DFT results

With r2SCAN meta-GGA, we obtain for La_Hf in a stack of (010)-oriented m-HfO<sub>2</sub> between (001)-oriented TiN electrodes with an O excess of 7.5 nm⁻² (7-fold O-coordinated site in m-HfO<sub>2</sub>, 10.8 Å from the electrode's outermost plane at interface 2, 9.4×10¹³ cm⁻²) (remark: one site in one model; not checked against measurements) a formation energy at the electrode's Fermi level (against double hcp La and hcp Hf) of 2.01 eV.